DFT results

HfTa2Rh4Al in P4/mmm by DFT (PBE) -> V/N 16 Å³ per atom
RbMn2FeS4 in P2 by DFT (r2SCAN) -> E_f -1.0 eV atom⁻¹
double perovskite Sr2FeIrO6 in C2/m by hybrid DFT (HSE06) -> calculated bandgap energy 0.9 eV
holmium(III) oxide (Ho2O3) in C2/m by DFT (PBEsol) -> E_f -3.7 eV atom⁻¹ [measured: Ho2O3 (Ia-3): formation enthalpy -449.5 kcal/mol (298 K, combustion calorimetry)]